First-principles data

- C38H30S2 (space group P-1): r2SCAN+rVV10 bulk over shear modulus 2.16, longitudinal sound speed 3.76 km/s, transverse sound speed 2.01 km/s, mean sound speed 2.25 km/s, Debye temperature 317 K, minimum lattice thermal conductivity 0.97 W/(m K)
- LaInAl (space group Immm): r2SCAN meta-GGA mean interband ε2 from 800 to 2500 nm 17
- YBO2Se (space group Cmc21): r2SCAN meta-GGA shear modulus 18.9 GPa, Young's modulus 51.1 GPa, Poisson ratio 0.35, density 3.60 g/cm³, hydrostatic bulk modulus 53.1 GPa, universal anisotropy index 41
- Ta2RhAu (space group P4mm): r2SCAN meta-GGA field gradient Vzz (Rh) -11.0 ×10²¹ V/m², field gradient's asymmetry (Rh) 0.00
- antiperovskite Pr3InN (space group Pm-3m): r2SCAN+rVV10 interband ε2 (0.5 eV) 0.05, interband ε2 (0.75 eV) 1.6, interband ε2 (1 eV) 12, interband ε2 (1.25 eV) 19, interband ε2 (1.5 eV) 20, interband ε2 (2 eV) 31
- Y3Rh2PdSn3 (space group P-62m): r2SCAN meta-GGA states at the Fermi level 0.39 per eV per atom
- NbV3O10 (space group P-4m2): HSE06 hybrid DFT calculated least direct gap 2.61 eV, calculated band gap with spin-orbit coupling 2.61 eV
- Rb3WI2F6 (space group C2/m): HSE06 hybrid DFT calculated least direct gap 2.19 eV
- LaScRu (space group P4/nmm): r2SCAN meta-GGA mean Bader basin volume (La) 24.8 Å³, mean Bader basin volume (Sc) 12.6 Å³, mean Bader basin volume (Ru) 32.9 Å³
- Co3O2F4 (space group P-1): r2SCAN+U volume 11.0 Å³ per atom
- Zn2AuTe3 (space group Cc): r2SCAN+rVV10 states at the Fermi level per eV per atom of its element (Zn 3d) 0.017, states at the Fermi level per eV per atom of its element (Au 5d) 0.38, states at the Fermi level per eV per atom of its element (Te 5s) 0.007, states at the Fermi level per eV per atom of its element (Te 5p) 0.58
- LiAgPdBr6 (space group P-31c): r2SCAN+rVV10 volume 24.9 Å³ per atom
- Tl3RhO6 (space group R-3): r2SCAN meta-GGA bulk over shear modulus 2.90, longitudinal sound speed 4.43 km/s, transverse sound speed 2.15 km/s, mean sound speed 2.42 km/s, Debye temperature 300 K, minimum lattice thermal conductivity 0.84 W/(m K)
- Sr3Co4Sn4 (space group I-43m): r2SCAN meta-GGA interband ε2 (3 eV) 11, interband ε2 (5 eV) 7.0
- Mg2MnPuO6 (space group R3): r2SCAN+U sizes of spin moments (with spin-orbit coupling, Mn) 2.80 μB, sizes of spin moments (with spin-orbit coupling, Pu) 3.32 μB, net spin moment (with spin-orbit coupling) 6.84 μB per formula unit
- NbV2Pt (space group P42/mmc): r2SCAN meta-GGA formation energy -0.43 eV per atom